Calculated properties

compound	symmetry	method	remark	result
Cd7Sn2	P-31m	MACE-MPA-0 (machine-learned potential)	-	shear modulus (VRH average) 3.59 GPa; E$_{VRH}$ 10.41 GPa; elastic constant C$_{11}$ 36.47 GPa; elastic constant C$_{12}$ 33.15 GPa; elastic constant C$_{13}$ 38.51 GPa; elastic constant C$_{33}$ 52.13 GPa
ZrSn$_{2}$Te$_{6}$ (zirconium tin telluride)	No. 164	rev-vdW-DF2	-	shear modulus (VRH average) 11.04 GPa; E$_{VRH}$ 28.75 GPa; elastic constant C$_{11}$ 58.71 GPa; elastic constant C$_{12}$ 20.81 GPa; elastic constant C$_{13}$ 16.16 GPa; elastic constant C$_{33}$ 22.43 GPa
Cd3Hg2S3Te2	I-4m2	PET-OMAD-S (machine-learned potential)	-	shear modulus (VRH average) 11.99 GPa; E$_{VRH}$ 33.33 GPa; elastic constant C$_{11}$ 79.19 GPa; elastic constant C$_{12}$ 29.99 GPa; elastic constant C$_{13}$ 44.09 GPa; elastic constant C$_{33}$ 59.39 GPa
KMgBiI$_{6}$ (potassium magnesium bismuth iodide)	No. 149	PET-OMAD-S (machine-learned potential)	-	shear modulus (VRH average) 4.05 GPa; E$_{VRH}$ 10.79 GPa; elastic constant C$_{11}$ 22.13 GPa; elastic constant C$_{12}$ 12.38 GPa; elastic constant C$_{13}$ 7.87 GPa; elastic constant C$_{33}$ 9.72 GPa
Cr$_{3}$Au$_{7}$ intermetallic	No. 12	MACE-MPA-0 (machine-learned potential)	not the ground state	shear modulus (VRH average) 29.82 GPa; E$_{VRH}$ 82.90 GPa; Voigt-Reuss-Hill Poisson ratio ν$_{VRH}$ 0.390; longitudinal sound velocity v$_{l}$ (polycrystalline) 3.373 km/s; aggregate shear-wave velocity V$_{S}$ 1.431 km/s; Debye temperature derived from elastic moduli 185.5 K
Sc$_{6}$ZnSe$_{2}$ (scandium zinc selenide)	No. 189	PET-OMat-S (machine-learned potential)	-	shear modulus (VRH average) 35.44 GPa; E$_{VRH}$ 91.48 GPa; elastic constant C$_{11}$ 114.6 GPa; elastic constant C$_{12}$ 60.61 GPa; elastic constant C$_{13}$ 54.71 GPa; elastic constant C$_{33}$ 92.18 GPa
AuS (gold sulfide)	No. 14	DFT-LDA	doubtful: it relaxed to a cell whose proportions differ from the given one's by over 8%	shear modulus (VRH average) 20.34 GPa; E$_{VRH}$ 55.98 GPa; Voigt-Reuss-Hill Poisson ratio ν$_{VRH}$ 0.376; longitudinal sound velocity v$_{l}$ (polycrystalline) 3.158 km/s; aggregate shear-wave velocity V$_{S}$ 1.406 km/s; Debye temperature derived from elastic moduli 178.7 K
MoCuO$_{4}$ (molybdenum copper oxide)	No. 65	HSE06 hybrid DFT	-	shear modulus (VRH average) 55.62 GPa; E$_{VRH}$ 138.7 GPa; maximum local spin moment 0.755 μB; Voigt-Reuss-Hill Poisson ratio ν$_{VRH}$ 0.247; longitudinal sound velocity v$_{l}$ (polycrystalline) 5.618 km/s; aggregate shear-wave velocity V$_{S}$ 3.256 km/s